1. monoclinic cesium barium niobium oxide Cs₂BaNb₂O₇ (space group C2/m): DFT-r2SCAN volume per atom 17 Å³/atom
2. rhombohedral thallium strontium indium iodide Tl₂SrInI₆ (space group R3): r2SCAN+rVV10 volume per atom 44 Å³/atom
3. orthorhombic barium phosphide Ba₄P (space group Fdd2): r2SCAN+rVV10 volume per atom 54 Å³/atom
4. rhombohedral sodium cerium plutonium sulfide Na₃CePu₃S₈ (space group R-3m): r2SCAN+rVV10 volume per atom 25 Å³/atom